Simulation summary

Q: What does HSE give for the lanthanum gadolinium oxide LaGdO2 (R-3m, no. 166)?
A: The energy of formation is -2.86 eV per atom.

Task: estimate the RPA, on RPBE's structures result for the rock-salt NdTe (100) surface (sites: 1).
Answer: adsorption energy of H in the RPA 0.05 eV

Q: What does HSE give for Ge(TeO3)2 (P21/c)?
A: The energy of formation is -1.21 eV per atom.

Task: estimate the G₀W₀@r2SCAN, with the vacuum from r2SCAN result for the (010) surface of scandium indium nitride ScInN2 (Pmc2_1, no. 26).
Answer: electron affinity by G0W0 at the most stable face 3.68 eV and ionisation energy by G0W0 at the most stable face 6.46 eV

Task: estimate the r²SCAN result for the vanadium tin silicide V6SnSi (Pm-3, no. 200) (remark: the magnetic order is undecided).
Answer: net moment 0.17 μB per atom

Task: estimate the r²SCAN result for the lanthanum palladium telluride LaPd6Te2 (I4mm, no. 107).
Answer: bulk modulus 92 GPa

Task: estimate the r2SCAN+rVV10 result for KInSe2 (I4/mcm).
Answer: density 4.65 g/cm³, energy above competing phases -85 meV/atom and cohesive energy 3.35 eV/atom

Task: estimate the r²SCAN result for the (001) surface of Nb-Mo compound NbMo (Pm-3m, no. 221).
Answer: surface energy 3.38 J/m²

Task: estimate the r2SCAN+rVV10 result for the (110) surface of mercury cadmium telluride HgCd7Te8 (F-43m, no. 216) (different surface termination).
Answer: surface energy 0.44 J/m²

Q: What does r²SCAN give for La2HgO4 (C2/m)?
A: The net moment is 0.00 μB per atom.

Task: estimate the r2SCAN+rVV10 result for the (-111) surface of Ga2TeS5 (P1).
Answer: surface energy 0.41 J/m²

Task: estimate the r²SCAN result for Mg3Ag4 (I4/mmm).
Answer: bulk modulus 74 GPa

Q: What does r²SCAN give for the Sc-Cu-Al compound ScCu3Al2 (P-3m1, no. 164)?
A: The shear modulus is 53 GPa and the Young's modulus is 137 GPa.

Task: estimate the r²SCAN result for the (001) surface of Nb-W compound Nb4W5 (I4/mmm, no. 139).
Answer: surface energy 3.50 J/m²

Q: What does r²SCAN give for the (110) surface of Mn-Ga-Al compound MnGaAl2 (I4/mmm, no. 139)?
A: The surface energy is 1.13 J/m².

Q: What does r²SCAN give for BiScTe3 (R3m)?
A: The bulk modulus is 23 GPa.